Computed values

compound	symmetry	method	formation energy [eV per atom]
barium dititanate (BaTi$_{2}$O$_{5}$)	Cmmm, orthorhombic	r²SCAN	-3.30